Q: What does DFT-PBE give for a mercury-for-silver substitution in Mg$_{2}$PdAg (Cmmm) (under +1.2% of biaxial strain in the (110) plane, 1 in 8)?
A: The lattice constant a is 4.554 Å, the length of lattice vector b is 4.627 Å, the unit-cell edge length c is 6.722 Å, the average nearest-neighbor distance at the 14-coordinate dopant site is 3.101 Å and the relative variation of the volume per atom is 0.336 %.

Task: estimate the r2SCAN+rVV10 result for WAsI (Pm) (remark: doubtful: it includes the strain energy of another functional's geometry).
Answer: formation energy from the elements 0.15 eV atom⁻¹

Q: What does r2SCAN+D3(BJ) give for a substitutional gold impurity (site 1 of 2) in 9R Li (1 in 48)?
A: The DOS within ~0.4 eV of E$_{F}$ is 0.419 states/eV per atom.

Q: What does WC give for InGa$_{5}$As$_{2}$PSb$_{3}$ (Cm)?
A: The formation energy from the elements is -0.18 eV atom⁻¹.